| Formula | Case | Functional | Remark | Local magnetic moment on the Na atom in charge state 0, within its PAW sphere [μ_B] | Local magnetic moment on the Na atom in charge state -2, within its PAW sphere [μ_B] |
|---|---|---|---|---|---|
| alpha-silicon nitride | point defect Na(Si), on the 6c site with 4 N neighbours at a mean 1.74 Å | r2SCAN meta-GGA | this charge state isn't settled | 0.00 | 0.00 |